First-principles data

crystal	symmetry	case	lab value	method	calculated widest gap near the Fermi level [eV]	calculated gap between filled and empty levels [eV]
alpha-NaAlO2	R-3m	neutral O vacancy, under +1.2% of biaxial strain in the (0001) plane (on the ordered crystal's own axes), 28-atom cell	-	LAK	3.547	3.547
6H-ZnS	P63mc, #186	Br_S (site 3 of 3), x_Br = 16.7%	undoped ZnS (6H, P63mc): band gap 3.84 eV	DFT (PBE)	0.851	0.000
Al2CS	R3m, #160	at a (0001) biaxial strain of -2%, indices referred to the ordered structure's axes	-	HSEsol	1.518	1.518
Zn5Mg3O8	Pm, #6	-	-	DFT (PBE)	1.516	1.516